DFT results

amorphous HfO2 with 6.7 OH/nm², reaction [C4H9O3P]H* + HfCp(NMe2)3 → [C4H9O3P]Hf(C5H5)(NMe2)2* + HNMe2 (HfCp(NMe2)3 = (cyclopentadienyl)tris(dimethylamido)hafnium) at a full inhibitor layer of butylphosphonic acid (bound by BuPO3H2 + OH* → PC4H10O3* + H2O; 3.3 per nm²), less one molecule per cell,, 1.19 nm² cell by ωB97M-V//r2SCAN+rVV10 (remark: not checked against measurements; one patch of a glass that a learned potential made) -> reaction energy before product desorption, relative to the separated reactants -1.66 eV, reaction energy from the separated reactants to the separated products -1.39 eV
otherwise clean AlN(10-10) surface, reaction In(CH3)3(g) + NH2* → NH(In(CH3)2)* + CH4(g) (exchange with a surface group; the two bonds swap partners) at a surface Al atom, a neighbouring N bears H, 1.23 nm² cell by HSE06-D3(BJ)//r2SCAN+rVV10 (remark: not checked against measurements; other bonds change too; the reference surface relaxed to a lower form; the surface rearranged as it relaxed) -> reaction energy from separated reactants to separated products -1.75 eV, energy of the adsorbed products relative to the separated reactants, before desorption -2.07 eV, desorption energy of the gas-phase product 0.33 eV
reaction CH2C(O)CHC(CH2)O* + O* → CH2C(O)CHC(CH)O* + OH* on the Mo(321) surface by RPBE//rev-vdW-DF2 (remark: not checked against measurements) -> surface reaction energy ΔE, each adsorbate in its own cell 0.12 eV
bare TiN(100), reaction Mo(C6H6)2 → C12H11Mo* + H* (by C-H scission, on the surface's metal atoms), 1.16 nm² cell by r2SCAN+rVV10 (remark: not checked against measurements; a structure isn't fully relaxed) -> reaction energy with the products still adsorbed and the surface annealed, referenced to the separated reactants -2.59 eV